Simulation summary

formula; symmetry; system; method; remark; result
orthorhombic ReAl6; Cmcm; 0.2 at% Re above stoichiometry; r2SCAN + dilute-defect thermodynamics; "this method missed its lab check on diffusion in compounds; a lower path may exist"; Q_eff (Re interstitial, ∥ c, 300 °C), formation plus migration 2.73 eV
monoclinic ZrO2; P21/c; C on O's site next to Ga on Zr's site, charge +2, at a 3-fold site of O, C1 symmetry, atom: the defect's C, with 2 O, 1 Ga and 1 Zr as neighbours; r2SCAN; -; "Einstein frequency along the stiffest axis (all other atoms fixed) 1032 1/cm; second-highest vibrational wavenumber from the single-atom partial Hessian (all other atoms frozen) 965 1/cm; Einstein wavenumber along the softest principal axis (all other atoms fixed) 435 1/cm"
OH-terminated amorphous SiO2 (4.1 OH nm⁻²); -; "reaction O-H* + O-Ti(OEt)3* → (O)2Ti(OEt)2* + EtOH (later ligand exchange; following O-H* + Ti(OEt)4 → O-Ti(OEt)3* + EtOH; the grafted Ti is bonded to one O of the surface), simulation cell of area 1.45 nm²"; rev-vdW-DF2//r2SCAN+rVV10; "r2SCAN+rVV10 missed its lab check on barriers; may be largely strain; one patch of a glass that a learned potential made"; "activation energy 0.69 eV; reverse energy barrier from the product state before desorption 0.51 eV; overall barrier for reaction and desorption, taken as the largest uphill energy difference from any earlier to any later state 1.12 eV"
reaction Hf(N(CH3)2)3(NH3)(Cp)* → Hf(N(CH3)2)3(NH2)(Cp)* + H* on Hf/N-terminated HfN(100); -; -; harmonic transition-state theory on RPBE//rev-vdW-DF2; a much lower path may exist; "log10 of the forward rate coefficient in s⁻¹ at 200 °C -1.3; log10 of the forward rate coefficient in s⁻¹ at 300 °C 1.0; log10 of the forward rate coefficient in s⁻¹ at 400 °C 2.6; lg(k_rev/s⁻¹) at 300 °C, site-normalised, unit coverages -11.2"
AgCl surface with (100) orientation; -; reaction Ag* + pyridine(g) → Ag(py)* (py = pyridine) at a top Ag atom (originally bonded to 4 Cl), cell area 1.81 nm²; ωB97M-V//r2SCAN+rVV10; "not checked against measurements; the whole slab distorted, so it may not be the real surface"; reaction energy of ligand uptake -0.87 eV
overall reaction RuO4(g) + (4/3) SiH4(g) → Ru(s) + (4/3) SiO(g) + (8/3) H2O(g); -; -; CCSD(T) with measured sublimation enthalpies; -; enthalpy of reaction at 298 K -6.31 eV
cubic ScAl2; Fd-3m; freestanding (110) thin film (t = 1.69 nm), 13 atomic layers thick, Al-terminated top and bottom, current in the [1-10] direction at 300 K, site-projected within atomic spheres; r2SCAN; -; fraction of the ballistic conductance carried by layer 7 from the top (Al) 1.0 %
amorphous In-Ga-Zn oxide (In:Ga:Zn = 4:1:1); -; "H atom (neighbours In at 1.98 Å (which has 4 O), In at 2.01 Å (4 O), In at 2.12 Å (4 O); nearest O at 2.39 and 2.67 Å) at an O vacancy holding one H (charge -1; as H on metal; the missing O was bonded to 4 In; nearest metals In at 1.8 Å, In at 2.1 Å, In at 2.5 Å, In at 2.5 Å and Ga at 3.4 Å)"; LAK on r2SCAN geometries; "such values missed their lab check, which had only other elements; a learned potential made the glass; it may ionize in a larger cell; metals trap two of the electrons, and in HSE06 such forms are almost never as stable as charge +1"; "C_Q (e²qQ/h) of ²H -0.036 MHz; EFG tensor asymmetry 0.44"
GaN; -; As–Mn defect pair (As_N–Mn_Ga), charge +2, spin 1, about C3v symmetry, nucleus: As with 1 Mn at 2.23 Å and 3 Ga at 2.32 Å, part of the defect, 2.23 Å from the atom with the most spin; r2SCAN on HSE06 geometries; "the isotropic part lacks core polarization; in a test radical the isotropic part was over 25% off the all-electron value"; "isotropic part of the ⁷⁵As hyperfine interaction -17.3 MHz; axial hyperfine interaction parameter b for ⁷⁵As (where A∥ = a + 2b) -16.9 MHz"
gas-phase dissociative electron attachment e⁻ + HiPr-fmd → (CH3)2CHNCHNH⁻ + iPr; -; parent molecule: N,N'-diisopropylformamidine; CCSD(T)//ωB97X-D3(BJ); not checked against measurements; 0 K thermochemical limit for the reaction 1.50 eV
amorphous GaZnO_x (Ga/Zn = 1/1); -; "Zn atom (bonded to 4 O; 3.50 Å from the defect) at interstitial H (charge +1; as a hydroxyl; nearest metals Zn at 2.4 Å, Zn at 2.4 Å, Zn at 2.4 Å, Zn at 2.7 Å and Ga at 2.7 Å)"; r2SCAN; "not checked against measurements; a learned potential made the glass; without the cell's charged background, about 0.2 eV higher per unit of positive charge; with the core hole its sign may differ"; "Zn 1s binding energy shift in the initial-state approximation, relative to the Zn mean in the pristine film -0.11 eV; change in the atom's initial-state Zn 1s binding energy on introducing the defect -0.02 eV"
first intermediate in the aqueous cleavage of the B-O bond of B(OH)2-OPO(OH)2 (a cluster model of borophosphosilicate glass) by H3PO4; -; "3 further explicit waters, etchant at 1 mol/L, associative path; at this point: adduct"; B3LYP-D4/C-PCM; -; B–O distance to the leaving group 1.475 Å